Sc$_{4}$ZrRh$_{5}$ (110) [P4/mmm], thickness t = 9.0 Å / r²SCAN / mean distance to the nearest neighbour: 2.709 Å / distance between the film's outermost nuclei: 7.077 Å / shortest distance between two atoms: 2.618 Å
Ag$_{5}$Cu$_{4}$ (010) [Fmm2], thickness t = 5.9 Å / r²SCAN / mean distance to the nearest neighbour: 2.572 Å / distance between the film's outermost nuclei: 4.000 Å / shortest distance between two atoms: 2.445 Å
ScMoO$_{2}$ (10$\bar{1}$0) [R$\bar{3}$m], thickness t = 8.7 Å / r²SCAN / mean distance to the nearest neighbour: 1.990 Å / distance between the film's outermost nuclei: 8.191 Å / shortest distance between two atoms: 1.854 Å
MoRh$_{2}$ (001) [Pnma], thickness t = 8.2 Å / r²SCAN / mean distance to the nearest neighbour: 2.554 Å / distance between the film's outermost nuclei: 6.924 Å / shortest distance between two atoms: 2.515 Å
RuBiAs (010) [P2$_{1}$/c], thickness t = 12.9 Å / r²SCAN / mean distance to the nearest neighbour: 2.488 Å / distance between the film's outermost nuclei: 11.73 Å / shortest distance between two atoms: 2.345 Å
CaRh$_{2}$GeP (100) [I4mm], thickness t = 10.1 Å / r²SCAN / mean distance to the nearest neighbour: 2.471 Å / distance between the film's outermost nuclei: 8.557 Å / shortest distance between two atoms: 2.259 Å
CaAuAs (11$\bar{2}$0) [P$\bar{6}$m2], thickness t = 10.8 Å / r²SCAN / mean distance to the nearest neighbour: 2.680 Å / distance between the film's outermost nuclei: 9.296 Å / shortest distance between two atoms: 2.465 Å
CaAl2Si2-type BaMg$_{2}$As$_{2}$ (11$\bar{2}$0) [P$\bar{3}$m1], thickness t = 6.7 Å / HSE / mean distance to the nearest neighbour: 2.760 Å / distance between the film's outermost nuclei: 4.620 Å / shortest distance between two atoms: 2.603 Å